r²SCAN predicts that Mn2Pd5Pt2 (space group P-1) has a second-order elastic constant C45 of -16.7 GPa, a second-order elastic constant C46 of 9.9 GPa and a second-order elastic constant C56 of -3.0 GPa.